Computed values

Hf2TiSeS5 [Cm] by r²SCAN+D3(BJ) (remark: doubtful: the cell and its end members may not have kept one structure) => energy of mixing from Hf2TiS6 and Hf2TiSe6 in the C2/m structure 3.327 meV/atom